Calculated properties

Q: What does HSE give for a sheet of C (remark: doubtful)?
A: The vacuum work function is 4.3 eV.

Q: What does LAK give for Hf1 O8 V3 (P2/m)?
A: The net spin moment is 0.2 μB per atom.

Q: What does r²SCAN give for C1 N1 Ti2 (Pmm2) (+0.8% uniaxial deformation along [010])?
A: The average volume per atom is 10 Å³/atom.

Task: estimate the RPBE result for ordered AlAs0.5Sb0.5 (P-4m2).
Answer: aggregate shear-wave velocity V_S 2.970 km/s and Debye temperature derived from elastic moduli 325.1 K